* tetragonal Au₃Mg intermetallic (I4/mmm), +2% uniaxial deformation along [001]: revTPSS computed band gap 0.00 eV